[r2SCAN+SOC] C12H12BrP (C2/m): valence-band spin-splitting energy = 0.00 meV, spin-splitting parameter α of the valence band = 0.00 eV Å, CB spin splitting = 0.00 meV, spin-splitting parameter α of the conduction band = 0.00 eV Å
[r2SCAN+SOC] SrC2 (strontium carbide) (C2/m, no. 12): valence-band spin-splitting energy = 0.00 meV, spin-splitting parameter α of the valence band = 0.00 eV Å, CB spin splitting = 0.00 meV, spin-splitting parameter α of the conduction band = 0.00 eV Å
[r2SCAN+SOC] NbSeO5 (P1, no. 1): valence-band spin-splitting energy = 3 meV, CB spin splitting = 14 meV, spin-splitting parameter α of the conduction band = 0.11 eV Å
[r2SCAN+SOC] NaBr7 (P-1, no. 2): valence-band spin-splitting energy = 0.00 meV, spin-splitting parameter α of the valence band = 0.00 eV Å, CB spin splitting = 0.00 meV, spin-splitting parameter α of the conduction band = 0.00 eV Å
[r2SCAN+SOC] Sr3PoSe2 (P-3m1): valence-band spin-splitting energy = 0.00 meV, spin-splitting parameter α of the valence band = 0.00 eV Å, CB spin splitting = 0.00 meV, spin-splitting parameter α of the conduction band = 0.00 eV Å
[r2SCAN+SOC] Rb2BaO2 (P-3m1, no. 164): valence-band spin-splitting energy = 0.00 meV, spin-splitting parameter α of the valence band = 0.00 eV Å, CB spin splitting = 0.00 meV, spin-splitting parameter α of the conduction band = 0.00 eV Å
[r2SCAN+SOC] Na4BeCl6 (Cc): valence-band spin-splitting energy = 0.00 meV, CB spin splitting = 0.00 meV
[r2SCAN+SOC] Sr2YBiO6 (Fm-3m, no. 225): valence-band spin-splitting energy = 0.00 meV, spin-splitting parameter α of the valence band = 0.00 eV Å, CB spin splitting = 0.00 meV, spin-splitting parameter α of the conduction band = 0.00 eV Å
[r2SCAN+SOC] CeCdBr6 (C2/m, no. 12): valence-band spin-splitting energy = 0.00 meV, spin-splitting parameter α of the valence band = 0.00 eV Å, CB spin splitting = 0.00 meV, spin-splitting parameter α of the conduction band = 0.00 eV Å
[r2SCAN+SOC] Sc2TiO5 (Cmcm, no. 63): valence-band spin-splitting energy = 0.00 meV, spin-splitting parameter α of the valence band = 0.00 eV Å, CB spin splitting = 0.00 meV, spin-splitting parameter α of the conduction band = 0.00 eV Å
[r2SCAN+SOC] RbKPb2As2 (P3m1, no. 156): valence-band spin-splitting energy = 140 meV, CB spin splitting = 270 meV, spin-splitting parameter α of the conduction band = 2.3 eV Å
[r2SCAN+SOC] KLuBeSe3 (Cmcm, no. 63): valence-band spin-splitting energy = 0.00 meV, spin-splitting parameter α of the valence band = 0.00 eV Å, CB spin splitting = 0.00 meV, spin-splitting parameter α of the conduction band = 0.00 eV Å
[r2SCAN+SOC] C6H7NO3 (P21/m): valence-band spin-splitting energy = 0.00 meV, spin-splitting parameter α of the valence band = 0.00 eV Å, CB spin splitting = 0.00 meV, spin-splitting parameter α of the conduction band = 0.00 eV Å
[r2SCAN+SOC] AcMgPbI (R-3m, no. 166): valence-band spin-splitting energy = 0.00 meV, spin-splitting parameter α of the valence band = 0.00 eV Å, CB spin splitting = 0.00 meV, spin-splitting parameter α of the conduction band = 0.00 eV Å
[r2SCAN+SOC] FrBi(CO3)2 (C2/c, no. 15): valence-band spin-splitting energy = 0.00 meV, spin-splitting parameter α of the valence band = 0.00 eV Å, CB spin splitting = 0.00 meV, spin-splitting parameter α of the conduction band = 0.00 eV Å
[r2SCAN+SOC] YNbCo2Sb2 (Pmn2_1, no. 31): valence-band spin-splitting energy = 1 meV, CB spin splitting = 6 meV, spin-splitting parameter α of the conduction band = 0.13 eV Å